Calculated properties

ωB97M-V//r2SCAN+rVV10 predicts that a neutral P atom on N's site in H-covered GaN(0001) (H on three top atoms in four, 1.05 nm² cell) (remark: r2SCAN+rVV10 missed its lab check; includes a rearrangement of the surface) has a segregation energy from the sixth atomic layer to the fourth atomic layer (negative if favourable) of -0.26 eV.